Task: estimate the transition-state theory on r2SCAN+rVV10 result for the etch step (*Ge)(*GeH)2GeH + HF(g) + H2O(g) → (*Ge)(*GeH)2GeF + H2(g) + H2O(g) (HF replacing H, with H2O as the proton's relay) on Ge(110) surface with each topmost Ge atom bonded to one H atom (in-plane cell area of 1.36 nm²) (remark: this method missed its lab check on barriers).
Answer: log₁₀ of the surface reaction rate constant k (s⁻¹) from the adsorbed state at 25 °C -11.0, log₁₀ of the surface reaction rate constant k (s⁻¹) from the adsorbed state at 250 °C -1.7 and log₁₀ of the surface reaction rate constant k (s⁻¹) from the adsorbed state at 600 °C 3.3

Q: What does B3LYP-D4/C-PCM give for the intermediate in the aqueous cleavage of the B-F bond of [B(OH)F2-F]⁻ by acid hydrolysis with H3O⁺ (3 further explicit waters, etchant at 1 mol/L, dissociative path; at this point: with the bond broken and nothing in its place)?
A: The r(B–F_leaving) is 2.514 angstrom.

Q: What does ωB97X-D3(BJ) give for gaseous ZnMe2(OMe2)⁺ (doublet, cation of: (dimethyl ether)dimethylzinc)?
A: The ZPE correction is 4.126 eV.

Task: estimate the r2SCAN with a full core hole result for the O atom (of those within 4 Å) whose 1s level changes most at an O vacancy (charge +2) in amorphous InGaZnO4 of low density (4.75 g/cm³) (remark: such values missed their lab check; a learned potential made the glass; some sites include a lasting rearrangement of the glass).
Answer: mean O K-edge XAS centroid shift over 15 sites, relative to the same atom in the defect-free structure -0.07 eV, ΔE_centroid (O K-edge XAS, same atom with defect minus without, min over 15 sites) -0.35 eV, shift in the centre of gravity of the O K-edge absorption with respect to the same atom in the absence of the defect, maximum across 15 sites 0.20 eV and variability (1 SD) of the shift in the intensity-weighted mean energy of the O K-edge absorption across 15 sites 0.17 eV

Task: estimate the r2SCAN+SOC result for orthorhombic dinickel silicide (remark: not checked against measurements).
Answer: combined area of the spin-up and spin-down Fermi surfaces 26.4 Å⁻², ⟨vF⟩ 4.54 ×10⁵ m/s and density of states at the Fermi level 0.500 states/(eV atom)

Q: What does HSE06 give for Hg at the Ga position (Hg(Ga)) in β-gallium(III) oxide (Ga site type: 6 × O at mean 2.00 Å, spin polarization 1 μB at q = 0 and 0 μB at q = -1) (remark: the host also self-traps holes; such barriers missed their lab check, and real ones can be far lower)?
A: The hole capture barrier from Marcus theory (initial charge state -1) is 0.11 eV.

Task: estimate the PBEsol result for wurtzite AlN containing 16.7 at.% erbium relative to total cations (fully relaxed, single Al40Er8N48 SQS) (remark: not checked against measurements).
Answer: a lattice parameter 3.225 angstrom and c-axis lattice constant 5.067 angstrom

Q: What does DD-RSH-CAM give for Hf at the Y position (Hf(Y)) in YAG (YAG) (space group Ia-3d, #230) (remark: spin-orbit coupling matters here, and is left out; less sure for a partly filled d or f shell; a lower state may be missing; the host's gap may be too wide; this method missed its lab check)?
A: The trap level Et − Ev (+/0) is 6.68 eV and the trap depth Ec − Et (+/0) is 1.41 eV.

Task: estimate the RPBE at r2SCAN's lattice result for O at the C position neighboring C on the Si site (O(C)–C(Si)) in 4H-silicon carbide (4H, q = 0, Cs symmetry).
Answer: average distance between the defect C atom and 3 neighboring C atoms 1.587 angstrom and average O–Si bond length over 3 bonds to the defect O 1.849 angstrom

Q: What does r2SCAN+rVV10 give for a free-standing (100) film of 6 cation layers cut from polar orthorhombic (Pca21) Hf0.5Zr0.5O2 (polar axis c, Hf and Zr in alternate planes, with 1 NH3 taken up on each face per 26 Å² cell) (remark: not checked against measurements; sensitive to the arrangement of H; the k-mesh can miss a band edge)?
A: The electron affinity χ of the positively poled surface, referenced to the bulk conduction band minimum is 2.10 eV and the electron affinity from the bulk CBM at the negative polar surface is 2.33 eV.

Q: What does r2SCAN+rVV10 give for a supported Pd_3 cluster on bare GaN(10-10) (minimum-energy configuration found, non-reacted with the surface) (remark: this method missed its lab check; this method wrongly makes the bulk metal magnetic)?
A: The excess energy per atom relative to the bulk metal is 1.15 eV.

Task: estimate the B3LYP-D4/C-PCM result for the second transition state in the aqueous cleavage of the Mo-O bond of MoO2(OH)-OMoO2OH (a cluster model of MoO3) by HF with H3O⁺ (3 further explicit waters, etchant at 1 mol/L, its parts already together, a path on which the metal first binds the new group; at this point: H transfer).
Answer: r(Mo–O_leaving) 2.305 angstrom and absolute value of the imaginary frequency 407 cm-1